Calculated properties

[HSE06+SOC] NiHfSi in Pnma: undoped thermopower at 300 K with ∇T along c = -59 μV K⁻¹, undoped thermopower at 600 K with ∇T along c = -84 μV K⁻¹, undoped thermopower at 900 K with ∇T along c = -96 μV K⁻¹
[HSE06+SOC] Sb2S3 in C2/m: 900 K thermoelectric power (TEP) without doping = -432 μV K⁻¹
[r2SCAN+SOC] TiP2S6 in Fdd2: 900 K thermoelectric power (TEP) without doping = 556 μV K⁻¹
[r2SCAN+SOC] Sn2Mg3Ba in C2/m (remark: The undoped crystal's own electrons and holes change the coefficient by 10 μV/K or more up to 10²¹ per cm³ at 300 K, up to 10²¹ at 600 K and up to 10²¹ at 900 K, and the second set's often at heavier doping and lower temperature too. Those values hang on the overlap, and on giving electrons and holes the same relaxation time. r2SCAN can close a real gap. HSE06 gives these bands no gap): intrinsic thermopower along the third most conductive direction at 300 K = 10 μV K⁻¹, intrinsic thermopower along the third most conductive direction at 600 K = 28 μV K⁻¹, intrinsic thermopower along the third most conductive direction at 900 K = 32 μV K⁻¹
[r2SCAN+SOC] Sn2Zn2AsP3 in C2 (remark: The undoped crystal's own electrons and holes change the coefficient by 10 μV/K or more up to 10¹⁸ per cm³ at 900 K, and the second set's often at heavier doping and lower temperature too. Those values hang on the gap, and on giving electrons and holes the same relaxation time. r2SCAN usually makes a gap too narrow. HSE06 gives these bands a gap of 1.37 eV): 600 K thermoelectric power (TEP) without doping = -504 μV K⁻¹, 900 K thermoelectric power (TEP) without doping = -292 μV K⁻¹
[r2SCAN+SOC] NbCuO3 in P2_1/c (remark: The undoped crystal's own electrons and holes change the coefficient by 10 μV/K or more up to 10¹⁸ per cm³ at 600 K and up to 10²⁰ at 900 K, and the second set's often at heavier doping and lower temperature too. Those values, of which some even have their sign reversed, hang on the gap, and on giving electrons and holes the same relaxation time. r2SCAN usually makes a gap too narrow. HSE06 gives these bands a gap of 1.80 eV): undoped Seebeck coefficient along the best-conducting direction at 600 K = -375 μV K⁻¹, undoped Seebeck coefficient along the best-conducting direction at 900 K = -490 μV K⁻¹, intrinsic Seebeck coefficient along the second most conductive axis at 600 K = -623 μV K⁻¹, intrinsic Seebeck coefficient along the second most conductive axis at 900 K = -345 μV K⁻¹, intrinsic thermopower along the third most conductive direction at 600 K = -508 μV K⁻¹, intrinsic thermopower along the third most conductive direction at 900 K = -468 μV K⁻¹
[r2SCAN+SOC] AlIn3Cu4Se8 in P1 (remark: The undoped crystal's own electrons and holes change the coefficient by 10 μV/K or more up to 10¹⁹ per cm³ at 600 K and up to 10²⁰ at 900 K, and the second set's often at heavier doping and lower temperature too. Those values, of which some even have their sign reversed, hang on the gap, and on giving electrons and holes the same relaxation time. r2SCAN usually makes a gap too narrow. HSE06 gives these bands a gap of 1.01 eV): intrinsic thermopower along the third most conductive direction at 300 K = -423 μV K⁻¹, intrinsic thermopower along the third most conductive direction at 600 K = -196 μV K⁻¹, intrinsic thermopower along the third most conductive direction at 900 K = -136 μV K⁻¹
[HSE06+SOC] GaLa5Se8 in I-4: intrinsic a-axis thermopower at 900 K = 253 μV K⁻¹, undoped thermopower at 900 K with ∇T along c = -825 μV K⁻¹
[r2SCAN+SOC] AsTeSe3 in P2_1/m (remark: The undoped crystal's own electrons and holes change the coefficient by 10 μV/K or more up to 10²¹ per cm³ at 300 K, up to 10²¹ at 600 K and up to 10²¹ at 900 K, and the second set's often at heavier doping and lower temperature too. Those values, of which some even have their sign reversed, hang on the overlap, and on giving electrons and holes the same relaxation time. r2SCAN can close a real gap. HSE06 gives these bands no gap): intrinsic thermopower along the third most conductive direction at 300 K = 0 μV K⁻¹, intrinsic thermopower along the third most conductive direction at 600 K = -3 μV K⁻¹, intrinsic thermopower along the third most conductive direction at 900 K = 3 μV K⁻¹
[r2SCAN+SOC] ZnPd5Se in P4/mmm (remark: The undoped crystal's own electrons and holes change the coefficient by 10 μV/K or more up to 10²¹ per cm³ at 300 K, up to 10²¹ at 600 K and up to 10²¹ at 900 K, and the second set's often at heavier doping and lower temperature too. Those values hang on the overlap, and on giving electrons and holes the same relaxation time. r2SCAN can close a real gap. HSE06 gives these bands no gap): 300 K thermoelectric power (TEP) without doping = 14 μV K⁻¹, 600 K thermoelectric power (TEP) without doping = 27 μV K⁻¹, 900 K thermoelectric power (TEP) without doping = 36 μV K⁻¹
[r2SCAN+SOC] orthorhombic SnS in Pnma (remark: The undoped crystal's own electrons and holes change the coefficient by 10 μV/K or more up to 10¹⁸ per cm³ at 600 K and up to 10¹⁹ at 900 K, and the second set's often at heavier doping and lower temperature too. Those values hang on the gap, and on giving electrons and holes the same relaxation time. r2SCAN usually makes a gap too narrow. HSE06 gives these bands a gap of 0.66 eV): undoped thermopower at 300 K with ∇T along c = -669 μV K⁻¹, undoped thermopower at 600 K with ∇T along c = -432 μV K⁻¹, undoped thermopower at 900 K with ∇T along c = -348 μV K⁻¹
[r2SCAN+SOC] Al2AsP in I-42d: 900 K thermoelectric power (TEP) without doping = -335 μV K⁻¹
[HSE06+SOC] CuNaTe in P4/nmm: intrinsic a-axis thermopower at 900 K = -411 μV K⁻¹, undoped thermopower at 900 K with ∇T along c = -768 μV K⁻¹
[HSE06+SOC] InBa2SbS5 in Cmc2_1: 900 K thermoelectric power (TEP) without doping = -194 μV K⁻¹
[HSE06+SOC] MoSi2-type Al2Os: intrinsic a-axis thermopower at 600 K = 299 μV K⁻¹, intrinsic a-axis thermopower at 900 K = 217 μV K⁻¹, undoped thermopower at 600 K with ∇T along c = 541 μV K⁻¹, undoped thermopower at 900 K with ∇T along c = 353 μV K⁻¹
[HSE06+SOC] Ca4Bi2O in I4/mmm: intrinsic a-axis thermopower at 600 K = -66 μV K⁻¹, intrinsic a-axis thermopower at 900 K = -24 μV K⁻¹, undoped thermopower at 600 K with ∇T along c = 435 μV K⁻¹, undoped thermopower at 900 K with ∇T along c = 312 μV K⁻¹